crystal	theory	attacker singlet/triplet gap [kJ/mol]
SiH(SiH3) insertion step at the H3Si–SiH3 bond	CCSD(T) (PySCF, basis: cc-pV(T+d)Z)	57.68
AlCl insertion step at the H3Si–SiH3 bond	MP2 (Psi4, basis: jun-cc-pV(Q+d)Z)	269.89
SiCl2 insertion step at the H3Si–SiH3 bond	MP2 (PySCF)	213.40